Computed values

According to r²SCAN, an O atom (bonded to 2 In and 2 Zn; 3.48 Å from the defect) at interstitial H (charge -1; as H on metal; nearest metals Zn at 1.7 Å, Zn at 2.0 Å, In at 2.0 Å, In at 2.8 Å and Zn at 3.3 Å) in amorphous ternary oxide containing indium and zinc in a mole ratio of 1 to 2 (remark: such values missed their lab check; a learned potential made the glass; it may ionize in a larger cell; usually not the lowest form at this charge) has a ¹⁷O C_Q of 2.33 MHz and an electric field gradient asymmetry parameter of 0.53.

At the r2SCAN+rVV10//rev-vdW-DF2 level, SiH₄ adsorbed on the CO-precovered Si-terminated NiSi₂(111) surface (7.8 CO/nm²) (supercell area of 1.15 nm²) (remark: the same calculation in rev-vdW-DF2 missed its lab check on clean surfaces; the surface itself rearranges; the layer rearranges into a lower form than its reference; an adsorbed state may be short-lived; the layer has a lower arrangement that the search missed; the layer is metastable) shows an adsorption energy, with more negative values meaning stronger binding of -0.37 eV and a ΔE_ads relative to the clean surface (positive = weaker adsorption) of -0.17 eV.

At the HSE06 on r2SCAN geometries level, an H atom (neighbours Zn at 1.64 Å (which has 2 O), Zn at 1.82 Å (3 O); nearest O at 2.62 and 2.69 Å) at an O vacancy holding one H (charge 0; as H on metal; the missing O was bonded to 4 Zn; nearest metals Zn at 1.5 Å, Zn at 1.6 Å, Zn at 1.8 Å, Zn at 2.4 Å and Zn at 3.5 Å) in amorphous Ga-Zn oxide (Ga:Zn = 1:2) (remark: a learned potential made the glass; this form is never the stable one in HSE06) shows a site-projected s spin magnetisation (PAW sphere) of 0.072 electrons.

At the r²SCAN level, the S_As–As_Ga complex in gallium(III) arsenide (GaAs) (charge +1, C3v symmetry, local vibrational mode: the only one, 2-fold degenerate) shows a vibrational isotope shift Δν in the harmonic approximation with the defect's S changed from ³²S to ³⁴S of -7.3 cm^-1.

At the optB88-vdW//rev-vdW-DF2 level, CH₂C(C)OH(a) → CHC(C)OH(a) + H(a) on the Ir(100) facet (remark: not checked against measurements) shows a reaction energy for separately adsorbed reactants and products of -0.26 eV.

According to r2SCAN+rVV10 on rev-vdW-DF2 geometries, an ordered monolayer of the sulfonic acid C6H6O3S (R-SO3H → RSO3* + H*, R = phenyl, H* on a surface anion) on clean monoclinic HfO₂(001) (grafting density 2.53 molecules/nm², 2 per simulation cell) (remark: not checked against measurements; the surface may rebuild to a lower form; includes a rearrangement of the surface) has a grafting energy per molecule from the vapour onto the ungrafted surface (favourable when negative) of -3.45 eV.

According to LAK on r2SCAN geometries, an O atom (bonded to 1 In and 3 Zn; 2.85 Å from the defect) at an O vacancy (charge 0; the missing O was bonded to 2 In and 2 Zn; nearest metals Zn at 1.5 Å, In at 1.9 Å, In at 2.0 Å, Zn at 2.9 Å and Zn at 3.5 Å) in a-InGaZnO (In:Ga:Zn = 5:1:3) (remark: such values missed their lab check; a learned potential made the glass; the structure isn't a minimum in HSE06) has a ¹⁷O C_Q of 2.85 MHz.

According to PBEsol on HSE06 geometries, the Oᵢ–Fᵢ complex in zinc-blende Si₀.₅Ge₀.₅ (#216) (an ordered alloy, charge 0, spin 1/2, about Cs symmetry, nucleus: F with 1 Si at 1.69 Å, part of the defect, 4.48 Å from the atom with the most spin) (remark: this charge is never the stable one; sensitive to the k-mesh) has a spin-up minus spin-down electron count in the atom's Voronoi cell of 0.008 electrons.

According to DD-RSH-CAM, the Clᵢ defect in rhombohedral perovskite LAO (remark: a lower state may be missing; r2SCAN misplaces the host's 4f levels; a charge may not be stable; the carriers may be the host's own; the host's gap may be too wide; the guest may have taken a host atom's site; this method missed its lab check) has a (3+/2+) defect level above the top of the valence band of 0.03 eV and a (3+/2+) defect level below the bottom of the conduction band of 6.39 eV.

At the transition-state theory on PBEsol with r2SCAN+rVV10's prefactor level, a single W adatom on Ti-substituted Al(111) (Ti in 1/4 of the top layer) (remark: not checked against measurements; a lower route may have been missed; the added element's arrangement is assumed) shows a surface-diffusion hop rate per path, lowest-barrier direction, 25 °C of 1.2e-05 s⁻¹, a surface-diffusion hop rate per path, lowest-barrier direction, 100 °C of 0.039 s⁻¹, a surface-diffusion hop rate per path, lowest-barrier direction, 250 °C of 420 s⁻¹ and a surface-diffusion hop rate per path, lowest-barrier direction, 400 °C of 71000 s⁻¹.

At the r2SCAN+rVV10//rev-vdW-DF2 level, the reaction HF* → F* + H* on Rh(100) (remark: not checked against measurements) shows a reaction energy for separately adsorbed reactants and products of -0.67 eV.

According to r²SCAN, the Beᵢ–B_Ga complex in gallium(III) nitride (GaN) (q = +2, point group Cs) has a minimum B-N bond distance at the defect site of 1.458 angstrom, a minimum Be-N bond distance at the defect site of 1.640 angstrom and a total spin magnetic moment of 0 Bohr magnetons.

At the r²SCAN level, a Zn atom (bonded to 4 O; 3.78 Å from the defect) (the higher in shift of 2 such) at an O vacancy (charge +2; the missing O was bonded to 3 In; nearest metals In at 2.0 Å, In at 2.3 Å, Zn at 3.3 Å, In at 3.3 Å and In at 3.6 Å) in amorphous ternary oxide containing indium and zinc in a mole ratio of 2 to 1 (remark: not checked against measurements; a learned potential made the glass; the structure isn't a minimum in HSE06; includes a lasting rearrangement of the glass; without the cell's charged background, about 0.2 eV higher per unit of positive charge; with the core hole its sign may differ) shows an initial-state chemical shift of the Zn 1s binding energy from its mean in the defect-free film of 0.26 eV and a defect-induced initial-state shift in the Zn 1s binding energy of the same atom of -0.01 eV.

At the TASK on r2SCAN geometries level, Re-substituted InGaZnO₄ (R3m, 11.1% of the In sublattice, 1.4×10²¹ cm⁻³) (Ga and Zn ordered into separate layers, periodic impurities in the neutral charge state, lattice vectors from r2SCAN before doping, SOC off) (remark: not checked against measurements) shows a v_doped/v_undoped (band velocity at the Fermi surface, supercell folding corrected) of 0.90, an unfolded-band spectral weight at kF of 88 %, a Re contribution to the band at the Fermi level of 7.6 % and a host band weight on the substitution site before doping (at the Fermi surface) of 2.8 %.

At the binary-encounter-Bethe (BEB) theory on Hartree-Fock orbitals with an ωB97M-V threshold level, gaseous MgCp(NEt2) (name: (cyclopentadienyl)(diethylamido)magnesium) (remark: not checked against measurements) shows a Maxwell-averaged electron ionisation rate coefficient ⟨σv⟩ at Te = 2 eV of 1.5e-15 m³/s, a Maxwell-averaged electron ionisation rate coefficient ⟨σv⟩ at Te = 3 eV of 8.2e-15 m³/s, a Maxwell-averaged electron ionisation rate coefficient ⟨σv⟩ at Te = 5 eV of 4.3e-14 m³/s and a Maxwell-averaged electron ionisation rate coefficient ⟨σv⟩ at Te = 10 eV of 2e-13 m³/s.

According to LAK on r2SCAN geometries, a Ga atom (bonded to 4 O at 1.82 to 1.86 Å) (the 3rd highest in coupling of 3 such) in amorphous ternary oxide containing gallium and zinc in a mole ratio of 5 to 1 (pristine, quenched model 3) (remark: such values missed their lab check; a learned potential made the glass) has a nuclear quadrupole coupling constant C_Q of ⁷¹Ga of -10.6 MHz.

At the HSE level, a Ga DB (N_3 back-bonds) with added H, SiO₂ on polar Al₀.₂₅Ga₀.₇₅N, near-interface (in Al₀.₂₅Ga₀.₇₅N, 0.6 Å from the metal-polar Al₀.₂₅Ga₀.₇₅N(0001)/SiO₂ interface (no. 1)) (remark: one site in one model; a lower structure may be missing; not checked against measurements) shows an energy cost of removing the bound H as a free atom with EF at mid-gap of Al₀.₂₅Ga₀.₇₅N of 2.11 eV and an Eb vs. free H atom (EF = Ec of Al₀.₂₅Ga₀.₇₅N, > 0 if bound) of 3.33 eV.

At the PBEsol ΔSCF on r2SCAN+rVV10 geometries level, a C atom (in C2H5Zn; bonded to 3 H and C) of the adsorbed product of the step N-H* + ZnEt2 → N-ZnEt* + C2H6 on (111) surface of TiN with a full NH overlayer where the next nitrogen layer would lie (surface concentration Γ = 1.08 nm⁻²) (remark: its lab check passed, but had no case like this; an idealized termination; the product may have lower forms; the hole is probably overscreened in this small cell) shows a C 1s BE (vs. EF, one-point calibration to experiment) of 285.75 eV.

According to r2SCAN with HSE06 band edges, the Pd_B defect in zinc-blende boron phosphide (dopant-favourable growth limit, (Δμ_Pd, Δμ_B) = (-0.52, -0.48) eV with respect to the elements) (remark: not checked against measurements) has a formation energy in the +2 charge state with the Fermi level at the valence band maximum of 2.94 eV, a formation energy in the +1 charge state with the Fermi level at the valence band maximum of 3.09 eV, a formation energy in the 0 charge state with the Fermi level at the valence band maximum of 3.94 eV, a formation energy in the -1 charge state with the Fermi level at the valence band maximum of 5.49 eV, a formation energy in the -2 charge state with the Fermi level at the valence band maximum of 8.08 eV and a formation energy (EF = Eg/2) of 3.94 eV.

According to PBEsol ΔSCF on r2SCAN geometries, the S_C–Mg_C complex in diamond (carbon) (charge -2, atom: Mg with 9 C at 1.81 to 2.33 Å and 1 S at 2.18 Å, part of the defect) (remark: such values missed their lab check, which had only other elements; one k-point can split like atoms by about 0.3 eV; the frozen core may make Mg's shifts 10 to 20% too large) has a Mg 2p core-level shift with respect to Mg_C in the -2 charge state of 1.33 eV.

According to r2SCAN with a full core hole, an O atom (of a hydroxyl; neighbours Zn at 2.10 Å (which has 4 O), In at 2.17 Å (5 O), In at 2.65 Å (6 O); H at 0.974 Å; 0.97 Å from the defect) at interstitial H (charge +1; as a hydroxyl; nearest metals Ga at 2.4 Å, Zn at 2.5 Å, In at 2.6 Å, In at 3.1 Å and Zn at 3.1 Å) in melt-quenched amorphous InGaZnO₄ (quench rate 3 K/ps) (1 eV line broadening, absolute energy scale set by the measured peak of ZnO) (remark: not checked against measurements; a learned potential made the glass) has an O K-edge absorption cross section at the 1st of 3 peaks of 1.29 Mb, a σ_peak (O K-edge, 2nd of 3 peaks) of 1.02 Mb and an O K-edge absorption cross section at the 3rd of 3 peaks of 0.42 Mb.

According to r2SCAN ΔSCF on r2SCAN+rVV10 geometries, a C atom (bonded to 3 H and C; 5.3 Å above the adsorbate-free surface's top heavy atom; one of 3 alike) of intact adsorbed Zr(NEtMe)4 on a-Al₂O₃ (7.2 OH/nm²) (surface concentration Γ = 0.45 nm⁻²) (remark: its lab check passed, but had no case like this; one small patch, and a learned potential made the glass; the surface is metastable, as it has a lower form; at best metastable, as a reacted form is lower; a bond of the surface opens) has a binding energy Eb of the carbon 1s level with respect to the vacuum level of the surface without adsorbates (calibrated to one measured line) of 290.19 eV.

According to r2SCAN with HSE06 band edges + a polaron self-interaction correction, the Ba_Hf defect in ordered Hf₀.₅Zr₀.₅O₂ (#2) (ordered phase of the alloy, optimal growth conditions for incorporation, chemical potentials of -5.74 eV (Ba) and -9.21 eV (Hf) relative to their elemental references) (remark: not converged with the cell's size; not checked against measurements) has a formation energy in the -1 charge state with the Fermi level at the valence band maximum of 7.00 eV.

According to TASK, an In-vacancy defect close to the Al₂O₃-on-In₀.₅Ga₀.₅As(001) interface (In₀.₅Ga₀.₅As termination: As) (In₀.₅Ga₀.₅As side of interface 2, 5.4 Å in, lower (001) face of In₀.₅Ga₀.₅As with As termination against Al₂O₃, 4 As first neighbours) (remark: one site in one model; a metastable level in HSE06; the defect moves or rebonds away from this site; the same calculation in HSE06 missed its lab check) has an ε(+1/0) − E_VBM, In₀.₅Ga₀.₅As of 0.24 eV.

At the RPBE//r2SCAN+rVV10 level, the etch reaction LiF(s) + CH3COOH(g) → Li(CH3COO)(g) + HF(g) of periodic bulk crystal of LiF (Fm-3m) (remark: only r2SCAN+rVV10 has a lab check's verdict) shows an overall reaction energy, normalized per atom removed of 2.03 eV.

According to r2SCAN with HSE06 band edges, the I_Se defect in ordered ZnSe₀.₂₅S₀.₇₅ (#215) (ordered phase of the alloy, optimal growth conditions for incorporation, chemical potentials of -1.06 eV (I) and -1.7 eV (Se) relative to their elemental references) (remark: not checked against measurements) has a formation energy in the +1 charge state with the Fermi level at the valence band maximum of -1.06 eV, a formation energy in the -1 charge state with the Fermi level at the valence band maximum of 5.18 eV and a formation energy (EF = Eg/2) of 0.45 eV.

At the HSE level, V_O defect in the interface region of a-La₂O₃ on a-HfO₂ (3.2 Å deep in the a-HfO₂ layer measured from interface 2, bonded to 3 Hf) (remark: one site in one model; this method missed its lab check) shows a Fermi contact coupling of 177Hf at the atom carrying the most spin, charge state -1 of 1.9 MHz.

At the GGA-PBEsol level, Ge,Ce co-doped antipolar orthorhombic Pbca Hf₀.₅Zr₀.₅O₂ with 3.12% Ge and 3.12% Ce on the cation sites (unstressed, disorder represented by a single Hf₁₅Zr₁₅GeCeO₆₄ quasirandom cell) (remark: not checked against measurements) shows a computed Eg (counting any defect levels) of 2.2 eV.

According to RPBE, an individual Pt adatom on Ti(0001) at +1.5% (tensile) in-plane biaxial strain (remark: the same calculation in r2SCAN+rVV10 missed its lab check on metal adatoms) has an atomic adsorption energy with respect to the isolated atom (negative means binding) of -6.559 eV.

According to rev-vdW-DF2//r2SCAN+rVV10, the etch step *TaOF + *F → TaOF2(g) (the Ta is an adatom, and takes F from the terrace) on Ta(110) with 3.3 F/nm² on the terrace (1.23 nm² supercell) (remark: not checked against measurements; its electronic state is in doubt; the open-shell product is less sure) has an energy of reaction with the products at infinite separation of 4.61 eV and a desorption energy (E_des) of the gas-phase product of 3.78 eV.

At the r2SCAN+rVV10 level, a 3-atom Nb cluster on monolayer 1T-PtSe2 (lowest flat-lying form) shows a min. d(Nb–Nb), intracluster of 2.59 angstrom, a shortest distance to a surface Se atom of 2.48 angstrom, a cluster charge by Bader (QTAIM) partitioning of 2.25 e, a sum of the Hirshfeld spin moments of the cluster atoms of 1.0 Bohr magnetons and an E_adh, frozen free-cluster reference (positive = bound) of 6.74 eV.

According to LAK on r2SCAN geometries, an O atom (bonded to 2 In and 1 Ga; 3.13 Å from the defect) at interstitial H (charge -1; as H on metal; nearest metals In at 1.9 Å, In at 2.0 Å, Ga at 3.2 Å, Ga at 3.2 Å and In at 3.5 Å) in amorphous ternary oxide containing indium and gallium in a mole ratio of 1 to 2 (remark: such values missed their lab check; a learned potential made the glass; usually not the lowest form at this charge; includes a lasting rearrangement of the glass) has a ¹⁷O C_Q of 5.24 MHz.